r²SCAN+rVV10//rev-vdW-DF2 run on Si₂Cl₆* → SiCl₂SiCl₃* + Cl* on I-precovered, Si-terminated TaSi₂(101̄2) (5.2 I/nm²), cell cross-section 1.53 nm^2 (remark: the same calculation in rev-vdW-DF2 missed its lab check on clean surfaces' barriers; the saddle has no imaginary mode on a rigid slab) finished: activation barrier from the adsorbed reactant = 1.68 eV, energy of the transition state relative to the gas-phase reactant = 1.08 eV
rev-vdW-DF2 run on surface reaction Al(N(CH3)2)(acac)(ads) → Al(acac)(ads) + N(CH3)2(ads) on the Al/Ru termination of RuAl(110), acac: acetylacetonate (remark: this method missed its lab check) finished: activation barrier from the adsorbed reactant = 0.82 eV
optB88-vdW//rev-vdW-DF2 run on dissociation of adsorbed SiH2F2 into SiH2F* and F* on Si-terminated Mo5Si3(110) (remark: the same calculation in rev-vdW-DF2 missed its lab check; it probably has a faster way to split) finished: activation barrier from the adsorbed reactant = 1.42 eV, energy of the transition state relative to the gas-phase reactant = 0.33 eV
rev-vdW-DF2 run on bond cleavage in adsorbed AlH2(N(CH3)3) yielding the adsorbates AlH2 and N(CH3)3 on aluminum-terminated Ni2Al3(10-11) (remark: this method missed its lab check; only an estimate, as no saddle converged) finished: activation barrier from the adsorbed reactant = 0.73 eV
rev-vdW-DF2 run on reaction Zr(C2H4)CpCl2* → ZrCpCl2* + C2H4* on Al-terminated D023-ZrAl3(110) (remark: this method missed its lab check) finished: activation barrier from the adsorbed reactant = 0.06 eV
RPBE//rev-vdW-DF2 run on CH3CH2I* dissociation to C2H5* + I* on (CH3)3CN/Mo(110) with 2.9 (CH3)3CN species/nm², slab area 1.75 × 10⁻¹⁴ cm² per cell (remark: the reactant is unbound in this method, so this means little) finished: activation barrier from the adsorbed reactant = 0.64 eV
rev-vdW-DF2 run on SiH3Br* → SiH3* + Br* on the Si/Ti-terminated C54-TiSi2(131) surface (lattice parameters a < b < c) (remark: this method missed its lab check; the saddle has no imaginary mode on a rigid slab; it probably has a faster way to split; the saddle is mainly another motion than the bond's breaking) finished: activation barrier from the adsorbed reactant = 0.46 eV, energy of the transition state relative to the gas-phase reactant = -1.22 eV
RPBE//rev-vdW-DF2 run on Al(CH3)3* → Al(CH3)2* + CH3* on I-precovered (5.2 nm⁻²) Al/Sc-terminated Al3Sc(111), slab area 1.16 × 10⁻¹⁴ cm² per cell (remark: the layer rearranges into a higher form than its reference, and a lower one may exist; the reactant is unbound in this method, so this means little) finished: activation barrier from the adsorbed reactant = 1.11 eV